Simulation summary

MN15-L predicts that a neutral platinum monovacancy (VPt) (site 1 of 3) in Mg2Pt4AlSi3 (P-4m2) (40-atom cell) has a density of states within about 0.4 eV of the Fermi level of 0.399 states/eV per atom.
r²SCAN predicts that a nickel dopant on a titanium site (NiTi) in cubic MgTi2O4 (25% Ni) has a largest spin moment on one atom of 1.670 μB.